Task: estimate the harmonic transition-state theory on rev-vdW-DF2 result for the conversion of adsorbed N2H4 to adsorbed NH2NH plus adsorbed hydrogen on Ru(0001) covered beforehand by 2.0 TMM per nm² (1.02 nm² cell, tmm: trimethylenemethane) (remark: this method missed its lab check on clean surfaces' barriers).
Answer: log10 kf(200 °C) in s⁻¹ 7.7, log10 kf(300 °C) in s⁻¹ 8.7, log10 kf(400 °C) in s⁻¹ 9.4 and log10 of the site-normalized backward rate constant in s⁻¹ at unit coverages, 300 °C 0.1

Task: estimate the harmonic transition-state theory on rev-vdW-DF2 result for AlHI* → AlI* + H*, Al/Cu-terminated θ-CuAl2(101) (remark: this method missed its lab check on barriers; the saddle has no imaginary mode on a rigid slab).
Answer: log10 kf(200 °C) in s⁻¹ 9.8, log10 kf(300 °C) in s⁻¹ 10.3, log10 kf(400 °C) in s⁻¹ 10.6 and log10 of the site-normalized backward rate constant in s⁻¹ at unit coverages, 300 °C 8.6

Task: estimate the harmonic transition-state theory on rev-vdW-DF2 result for the reaction Mo((CH3)3CN)2(N(CH3)2)2* → Mo((CH3)3CN)2(CH3NCH2)(N(CH3)2)* + H* on Mo(110) precovered with 14.3 Al per nm² (1.75 nm² cell) (remark: this method missed its lab check on clean surfaces' barriers; may be too fast, as any rise to the separated fragments isn't counted).
Answer: log10 kf(200 °C) in s⁻¹ 2.7, log10 kf(300 °C) in s⁻¹ 4.5, log10 kf(400 °C) in s⁻¹ 5.8 and reactive sticking coefficient at 300 °C (log10) -1.8

Q: What does harmonic transition-state theory on optB88-vdW//rev-vdW-DF2 give for the reaction Rh(MeCp)(chd)* → Rh(cyclo[CH2CHCHCHCHCH])(MeCp)* + H* on Rh(111) precovered with 1.3 (MeCp) per nm² (1.57 nm² cell, chd: 1,3-cyclohexadiene) (remark: the same calculation in rev-vdW-DF2 missed its lab check on clean surfaces' barriers; may be too fast, as any rise to the separated fragments isn't counted)?
A: The log10 kf(200 °C) in s⁻¹ is 6.6, the log10 kf(300 °C) in s⁻¹ is 7.7 and the log10 kf(400 °C) in s⁻¹ is 8.4.

Task: estimate the harmonic transition-state theory on optB88-vdW//rev-vdW-DF2 result for the reaction HCOOH* → HCO* + OH* on Ir(111) precovered with 2.5 Me-amd per nm² (1.61 nm² cell, Me-amd: N,N'-dimethylacetamidinate) (remark: the same calculation in rev-vdW-DF2 missed its lab check on clean surfaces' barriers).
Answer: log10 kf(200 °C) in s⁻¹ 5.6, log10 kf(300 °C) in s⁻¹ 6.4, log10 kf(400 °C) in s⁻¹ 7.0 and log10 of the site-normalized backward rate constant in s⁻¹ at unit coverages, 300 °C 9.3